Simulation summary

HSE06 on r2SCAN geometries gives an O atom (bonded to 3 Ga at 1.82 to 2.06 Å) in amorphous Ga-Zn-O with Ga:Zn = 5:1 (undefected host, quenched structure no. 3) (remark: such values missed their lab check; a learned potential made the glass) a C_Q (e²qQ/h) of ¹⁷O of 5.78 MHz.
rev-vdW-DF2 predicts that the band of the umbrella of CH3 bonded to C (2 modes per cell) at the reacting site after the step ZnEt2 → ZnEt* + Et* on adsorbate-free Ir(111) (cell area 1.0 nm²) (remark: such values missed their lab check in r2SCAN+rVV10; the product may have lower forms) has an ω$_{harm}$ (intensity-weighted mean) of 1355 cm-1.